Computed values

Within HSE06+D3(BJ), TaVMoS6 in P3m1, no. 156 is found to have a theoretical band gap of 0.0 eV.
TaRuCoPt in P2/m, no. 10 was studied in r2SCAN meta-GGA, where its theoretical band gap equals 0.0 eV.